{"formula": "monoclinic LiNaO4Ti2", "sg": "C2/m", "case": "ε_biax = -2% in the (001) plane", "xc": "MACE-MPA-0 (machine-learned potential)", "E(ε) − E(0) [meV atom⁻¹]": 6.872, "avg. in-plane stress (+ = tension) [GPa]": -5.487}
{"formula": "trigonal Mo3NbS4Se4", "sg": "P3m1", "xc": "LDA", "electronic DOS in a window of about ±0.4 eV centered on the Fermi energy [states/eV per atom]": 0.203}
{"formula": "orthorhombic Co3Ge2PtSi2", "sg": "Amm2", "xc": "r2SCAN+rVV10", "remark": "doubtful: it includes the strain energy of another functional's geometry", "formation enthalpy [eV/atom]": -0.17}
{"formula": "Mo5B2Si", "sg": "I4/mcm", "xc": "PBEsol", "formation enthalpy [eV/atom]": -0.46}